Simulation summary

amorphous InGaZnO_x (In/Ga/Zn molar ratio 1/1/2), Zn atom (bonded to 4 O; 2.66 Å from the defect) at interstitial H (charge -1; as a hydroxyl; nearest metals Zn at 2.2 Å, In at 2.4 Å, Zn at 2.4 Å, Zn at 2.7 Å and Zn at 3.0 Å); r2SCAN (remark: such values missed their lab check; a learned potential made the glass; it may ionize in a larger cell; metals trap two of the electrons, and in HSE06 such forms are almost never as stable as charge +1); ⁶⁷Zn C_Q: 23.2 MHz; asymmetry parameter η of the electric field gradient tensor: 0.50
non-crystalline Ga-Zn oxide of metal composition Ga:Zn = 1:2, Zn atom (bonded to 4 O; 3.69 Å from the defect) at an O vacancy (charge +2; the missing O was bonded to 1 Ga and 3 Zn; nearest metals Zn at 2.5 Å, Zn at 2.7 Å, Zn at 2.8 Å, Zn at 2.9 Å and Ga at 3.0 Å); LAK on r2SCAN geometries (remark: such values missed their lab check; a learned potential made the glass; includes a lasting rearrangement of the glass; the sign means little, as η is near 1); ⁶⁷Zn C_Q: -24.9 MHz
amorphous In-Zn oxide (In:Zn = 1:5), Zn atom (bonded to 4 O; 3.76 Å from the defect) at an O vacancy (charge 0; the missing O was bonded to 1 In and 3 Zn; nearest metals In at 2.1 Å, Zn at 2.2 Å, Zn at 2.5 Å, Zn at 2.7 Å and Zn at 3.1 Å); LAK on r2SCAN geometries (remark: such values missed their lab check; a learned potential made the glass; it may ionize in a larger cell); ⁶⁷Zn C_Q: -18.4 MHz
non-crystalline Ga-Zn oxide of metal composition Ga:Zn = 1:5, Zn atom (bonded to 4 O; 3.78 Å from the defect) (the lower in coupling of 2 such) at an O vacancy (charge +2; the missing O was bonded to 1 Ga and 2 Zn; nearest metals Zn at 2.0 Å, Zn at 2.7 Å, Ga at 2.7 Å, Zn at 2.8 Å and Zn at 3.0 Å); r2SCAN (remark: such values missed their lab check; a learned potential made the glass; includes a lasting rearrangement of the glass); ⁶⁷Zn C_Q: -34.8 MHz; asymmetry parameter η of the electric field gradient tensor: 0.78
amorphous InGaZnO4 (cooled at 3 K/ps), Zn atom (bonded to 4 O; 3.87 Å from the defect) at interstitial H (charge -1; as a hydroxyl; nearest metals Ga at 2.4 Å, Zn at 2.4 Å, In at 2.5 Å, In at 2.8 Å and Ga at 3.3 Å); HSE06 on r2SCAN geometries (remark: such values missed their lab check; a learned potential made the glass; it may ionize in a larger cell; metals trap two of the electrons, and in HSE06 such forms are almost never as stable as charge +1; includes a lasting rearrangement of the glass; the sign means little, as η is near 1); ⁶⁷Zn C_Q: 24.5 MHz
amorphous InGaZnO_x (In/Ga/Zn molar ratio 1/3/6), Zn atom (bonded to 4 O at 1.92 to 2.10 Å), defect-free, quenched sample 8; LAK on r2SCAN geometries (remark: such values missed their lab check; a learned potential made the glass); ⁶⁷Zn C_Q: 20.5 MHz
amorphous InGaZnO_x (In/Ga/Zn molar ratio 2/1/3), Zn atom (bonded to 5 O; 3.80 Å from the defect) at an O vacancy holding one H (charge -1; as H on metal; the missing O was bonded to 1 In, 1 Ga and 1 Zn; nearest metals Zn at 1.7 Å, Ga at 1.7 Å, In at 2.3 Å, In at 2.8 Å and Zn at 3.2 Å); HSE06 on r2SCAN geometries (remark: such values missed their lab check; a learned potential made the glass; it may ionize in a larger cell; metals trap two of the electrons, and in HSE06 such forms are almost never as stable as charge +1; the sign means little, as η is near 1); ⁶⁷Zn C_Q: -6.4 MHz
amorphous In-Zn oxide (In:Zn = 1:2), Zn atom (bonded to 4 O at 1.91 to 2.03 Å), defect-free, quenched sample 3; LAK on r2SCAN geometries (remark: such values missed their lab check; a learned potential made the glass); ⁶⁷Zn C_Q: 20.3 MHz
non-crystalline Ga-Zn oxide of metal composition Ga:Zn = 1:1, Zn atom (bonded to 4 O; 3.42 Å from the defect) at an O vacancy holding two H (charge 0; as two H on metals; the missing O was bonded to 1 Ga and 2 Zn; nearest metals Ga at 1.8 Å, Zn at 2.0 Å, Zn at 2.1 Å, Zn at 2.8 Å and Zn at 3.7 Å); HSE06 on r2SCAN geometries (remark: such values missed their lab check; a learned potential made the glass); ⁶⁷Zn C_Q: -12.7 MHz
amorphous In-Ga-Zn oxide (In:Ga:Zn = 2:1:2), Zn atom (bonded to 4 O at 1.91 to 2.01 Å), defect-free, quenched sample 6; r2SCAN with semicore states (remark: such values missed their lab check; a learned potential made the glass); ⁶⁷Zn C_Q: 22.7 MHz
amorphous InGaZnO_x (In/Ga/Zn molar ratio 5/1/6), Zn atom (bonded to 5 O at 2.00 to 2.17 Å), defect-free, quenched sample 5; LAK on r2SCAN geometries (remark: such values missed their lab check; a learned potential made the glass; the sign means little, as η is near 1); ⁶⁷Zn C_Q: 21.5 MHz
amorphous InGaZnO_x (In/Ga/Zn molar ratio 1/3/2), Zn atom (bonded to 4 O; 3.60 Å from the defect) at an O vacancy (charge 0; the missing O was bonded to 2 Ga and 2 Zn; nearest metals Zn at 1.5 Å, Ga at 1.5 Å, Zn at 2.3 Å, Ga at 2.3 Å and Ga at 3.5 Å); r2SCAN (remark: such values missed their lab check; a learned potential made the glass; the sign means little, as η is near 1); ⁶⁷Zn C_Q: 18.3 MHz; asymmetry parameter η of the electric field gradient tensor: 0.99